{"compound": "WPtRu", "space_group": "P4/nmm", "method": "r2SCAN", "crystallographic density Dx [g/cc]": 17.85, "mean NN distance [Å]": 2.663, "unit-cell parameter a [Å]": 2.717, "c-axis lattice parameter [Å]": 12.10, "average distance from the Ru site to its 12 nearest neighbors [Å]": 2.713}
{"compound": "MnSF", "space_group": "P3m1", "method": "r²SCAN+rVV10", "remark": "not the ground state", "crystallographic density Dx [g/cc]": 3.659, "mean NN distance [Å]": 2.216, "unit-cell parameter a [Å]": 3.302, "c-axis lattice parameter [Å]": 5.094, "average distance from the S site to its 3 nearest neighbors [Å]": 2.357}
{"compound": "ordered Ba₁.₅Ca₂.₅Cd", "space_group": "P1", "method": "r2SCAN", "crystallographic density Dx [g/cc]": 3.241, "mean NN distance [Å]": 3.375, "unit-cell parameter a [Å]": 7.396, "b [Å]": 7.743, "c-axis lattice parameter [Å]": 8.087, "average distance from Ca to its 2 nearest neighbors [Å]": 3.362}
{"compound": "In₃GaAsBi₃", "space_group": "R3m", "method": "r2SCAN", "crystallographic density Dx [g/cc]": 6.751, "mean NN distance [Å]": 2.758, "unit-cell parameter a [Å]": 4.593, "c-axis lattice parameter [Å]": 45.08, "average distance from the Bi site to its 4 nearest neighbors [Å]": 2.847}
{"compound": "NaAlP₂S₆", "space_group": "C2", "method": "HSE06+D3", "crystallographic density Dx [g/cc]": 2.401, "mean NN distance [Å]": 2.146, "unit-cell parameter a [Å]": 6.055, "b [Å]": 10.50, "c-axis lattice parameter [Å]": 6.905, "cell angle beta (conventional cell) [degrees]": 106.5}
{"compound": "Pb₂HfTiO₆", "space_group": "R3", "method": "r2SCAN", "crystallographic density Dx [g/cc]": 7.261, "mean NN distance [Å]": 2.036, "unit-cell parameter a [Å]": 5.332, "average distance from the Ti site to its 6 nearest neighbors [Å]": 1.970}
{"compound": "Rb₂Na₂SeTe", "space_group": "P4mm", "method": "r2SCAN", "crystallographic density Dx [g/cc]": 3.421, "mean NN distance [Å]": 3.204, "unit-cell parameter a [Å]": 5.026, "c-axis lattice parameter [Å]": 8.138, "average first-shell bond length around the Rb site [Å]": 3.847}
{"compound": "Mg₂Y₂Cu₂AsP₃", "space_group": "Cm", "method": "r2SCAN", "crystallographic density Dx [g/cc]": 4.489, "mean NN distance [Å]": 2.533, "unit-cell parameter a [Å]": 15.19, "b [Å]": 4.064, "c-axis lattice parameter [Å]": 7.045, "cell angle beta (conventional cell) [degrees]": 117.5}
{"compound": "Ta₂NbRh₉", "space_group": "P-3m1", "method": "r2SCAN", "crystallographic density Dx [g/cc]": 13.24, "mean NN distance [Å]": 2.730, "unit-cell parameter a [Å]": 5.464, "c-axis lattice parameter [Å]": 6.697, "average distance from the Nb site to its 12 nearest neighbors [Å]": 2.734}
{"compound": "Cd2HgSe3", "space_group": "Cmc21", "method": "r2SCAN", "crystallographic density Dx [g/cc]": 6.298, "mean NN distance [Å]": 2.658, "unit-cell parameter a [Å]": 13.04, "b [Å]": 7.533, "c-axis lattice parameter [Å]": 7.108, "average distance from the Se site to its 4 nearest neighbors [Å]": 2.664}
{"compound": "ScHfIr2", "space_group": "Fm-3m", "method": "PBEsol", "crystallographic density Dx [g/cc]": 15.09, "mean NN distance [Å]": 2.790, "unit-cell parameter a [Å]": 6.444, "average distance from the Sc site to its 8 nearest neighbors [Å]": 2.790}
{"compound": "MgAlGaO₄", "space_group": "Imma", "method": "r2SCAN", "crystallographic density Dx [g/cc]": 4.551, "mean NN distance [Å]": 1.891, "unit-cell parameter a [Å]": 5.724, "b [Å]": 5.784, "c-axis lattice parameter [Å]": 8.156, "average distance from the Al site to its 6 nearest neighbors [Å]": 1.929}